Calculated properties

GGA-PBE run on Ba2SnTiO6 [Amm2] finished: calculated smallest valence-to-conduction band gap at the same k-point = 2.331 eV
LDA run on Sn2S3Se [P3m1, no. 156] finished: calculated smallest valence-to-conduction band gap at the same k-point = 0.888 eV